Simulation summary

r2SCAN with independent particles and HSE06's gap, at long wavelengths predicts that RbLi2P (space group Pmmn, no. 59) (gap: HSE06, wavelength: 589, thickness: 500) has a n(0) (IPA) of 2.29 and an independent-particle birefringence Δn in the long-wavelength limit of 0.106.